{"compound": "K2Mg2PSb", "space_group": "P4mm", "method": "DFT (PBEsol)", "remark": "doubtful", "mean clamped-ion dielectric constant": 7.059, "polarization-averaged long-wavelength refractive index": 2.657}
{"compound": "AgMgBi", "space_group": "F-43m", "system": "external pressure of 3 GPa", "method": "HSE03", "V/N [A^3/atom]": 23.8}
{"compound": "CaWO4", "space_group": "I41/a", "system": "+3% uniaxial strain along [001], other dimensions held", "method": "DFT (PBEsol)", "remark": "without LO-TO splitting", "highest Γ-point phonon frequency [1/cm]": 902, "measured": "unstrained CaWO4 (scheelite, I41/a): highest zone-centre phonon = 912 cm⁻¹ (single crystal, Raman, Ag mode)"}
{"compound": "CsBiIn2Br6", "space_group": "R3", "method": "WC", "remark": "without LO-TO splitting", "highest Γ-point phonon frequency [1/cm]": 146}